formula  symmetry  system  theory  remark  isotropic ¹H hyperfine coupling a [MHz]  axial ¹H hyperfine coupling b (A∥ = a + 2b) [MHz]  net spin on the atom (in its Voronoi cell) [electrons]
theta-Al2O3  C2/m  interstitial H next to interstitial H, charge +1, spin 1/2, about C1 symmetry, nucleus: H with 1 O at 1.55 Å, part of the defect and with the most spin  r2SCAN on HSE06 geometries  this charge is never the stable one  1013  7.98  0.546
ZnO  -  Ag-for-Zn substitution next to H at an interstitial site, charge +1, spin 1/2, about Cs symmetry, nucleus: H with 1 O at 0.97 Å and 1 Ag at 2.05 Å, part of the defect, 2.05 Å from the atom with the most spin  r2SCAN on HSE06 geometries  sensitive to the k-mesh  0.41  2.37  -0.006
C  Fd-3m  S on C's site next to interstitial H, charge 0, spin 1/2, about Cs symmetry, nucleus: H with 1 S at 1.28 Å, part of the defect, 1.28 Å from the atom with the most spin  r2SCAN on HSE06 geometries  -  -4.92  5.22  0.015